At the PBEsol + non-self-consistent spin-orbit coupling on rescaled r2SCAN geometries level, a freestanding 0.94 nm (112) film of Al3Hf (space group I4/mmm) (D0₂₂ structure, 4 atomic layers, 300 K, current along [11-1]) (remark: not checked against measurements) shows a conductance per unit width in the ballistic limit (Fermi energy shifted by -0.2 eV) of 4.23 G₀/nm, a conductance per unit width in the ballistic limit (Fermi energy shifted by -0.1 eV) of 5.54 G₀/nm, a conductance per unit width in the ballistic limit (Fermi energy shifted by +0.1 eV) of 4.33 G₀/nm and a conductance per unit width in the ballistic limit (Fermi energy shifted by +0.2 eV) of 4.07 G₀/nm.

According to RPBE on rescaled r2SCAN geometries, a freestanding 2.92 nm (111) film of tantalum mononitride (TaN) (space group Fm-3m) (conduction along [10-1] at 300 K, 23 layers of atoms, each face ending in tantalum) (remark: not checked against measurements) has a conductance per unit width in the ballistic limit (Fermi energy shifted by -0.2 eV) of 35.1 G₀/nm, a conductance per unit width in the ballistic limit (Fermi energy shifted by -0.1 eV) of 34.3 G₀/nm, a conductance per unit width in the ballistic limit (Fermi energy shifted by +0.1 eV) of 35.1 G₀/nm and a conductance per unit width in the ballistic limit (Fermi energy shifted by +0.2 eV) of 38.2 G₀/nm.